Simulation summary

formula & space group & system & functional & remark & result & experiment \\
\hline
rhombohedral Sr$_{2}$TaZrO$_{6}$ & No. 148 & - & PBEsol & without LO-TO splitting & highest optical phonon frequency at Γ 777 cm^-1 & - \\
trigonal In$_{5}$GaN$_{3}$As$_{3}$ & No. 156 & pressurized to 10 GPa & r²SCAN & - & mean density of states in a window of roughly ±0.4 eV centred on E$_{F}$ 0.253 states/eV per atom & - \\
rhombohedral KInBr$_{3}$ & No. 146 & - & r2SCAN+D3(BJ) & doubtful: it includes the strain energy of another functional's geometry & formation enthalpy -1.5 eV per atom & - \\
Cd6S5Te & R3 & at 3 GPa & M06-SX & - & computed E$_{g}$^dir 2.074 eV & - \\
tetragonal LiCo$_{2}$SbSe$_{4}$ & No. 121 & - & PET-OMAD-S (machine-learned potential) & - & volume 22 A^3/atom & - \\
rhombohedral In$_{4}$AuSb$_{5}$ & No. 166 & - & HSE06 & - & volume 27 A^3/atom & - \\
In4NSb3 & I-42m & - & HSE06 & - & computed bandgap 0.0 eV & - \\
monoclinic HfNbCoSi$_{2}$ & No. 12 & under biaxial strain of -3% in the (010) plane & PBEsol & - & volume 14 A^3/atom & - \\
Li2MnSnSe4 & I-4 & - & HSE06 & - & computed bandgap 2.6 eV & Li2MnSnSe4 (orthorhombic): band gap = 2.03 eV \\
Bi2SO5 & P1 & at 5 GPa & r²SCAN & - & volume 13 A^3/atom & - \\
tetragonal Sr$_{2}$Ca$_{2}$AsBiO & No. 107 & with the lattice vectors of Sr$_{2}$Ca$_{2}$SbBiO & HSE06 & - & avg. NN distance r$_{NN}$ 2.805 Å; ⟨d$_{NN}$⟩ (As site, 9-fold coordination) 3.318 Å & - \\
monoclinic LaInCu$_{2}$Te$_{4}$ & No. 10 & - & r²SCAN & - & median photon energy of the optical transitions 2.983 eV & - \\